TASK on r²SCAN geometries gives cadmium-doped germanium (Fd-3m) with a substitutional dopant concentration of 6.8×10²⁰ cm⁻³ (1.56 at.%) (periodic neutral impurities, r2SCAN lattice of the undoped host, spin-orbit coupling neglected, conduction band minimum taken at the L point) (remark: the same calculation in HSE06 missed its lab check; the band edge that is followed isn't the host's outermost in this method) a calculated band gap change of the undoped host at the same hole concentration in a jellium background of 0.017 eV.